[PBEsol+SOC] Cs2MoOBr5 in No. 107: net magnetic moment = 0.11 μB per atom
[r2SCANh] Mn3Mg2STe4 in No. 160 (remark: not the ground state): volume = 30.7 Å³ per atom
[SG4] Sn2Ge7Si3 in No. 156, [1-100], [11-20] shear strain component = +3%: lowest optical phonon at the zone centre (negative if imaginary) = 31.15 cm⁻¹
[DFT-HSE06] Fe4Al3GaGe4 in No. 107: volume = 14.0 Å³ per atom
[PET-MAD-S 1.6 (machine-learned potential)] Ge4SSeTe2 in No. 160, 4.5 GPa (remark: without LO-TO splitting): highest zone-center phonon frequency = 244 cm⁻¹
[PBEsol+DMFT] wolframite-type NiMoO4 in No. 13, uniaxial strain ε = -1.2% along [100] (remark: not the ground state): largest lasting moment of a d shell in the paramagnet = 1.834 μB, largest instantaneous moment of a d shell = 1.885 μB
[DFT (LDA)] CaAlNbIr2 in No. 119: density of states within about 0.2 eV of the Fermi level = 0.821 states/eV per atom
[SG4] MgAg2SiTe4 in No. 121, -2% equibiaxial strain in (100): lowest optical phonon at the zone centre (negative if imaginary) = 14.29 cm⁻¹